DFT results

Compound	Space group	System	Theory	Remark	E<sub>form</sub> [eV]
Sc<sub>3</sub>HfCu<sub>2</sub>	No. 123	neutral Cu vacancy (V<sub>Cu</sub>), pure-element reservoirs, 24-atom supercell	HSE06 hybrid DFT	doubtful: it includes the strain energy of another functional's geometry	1.31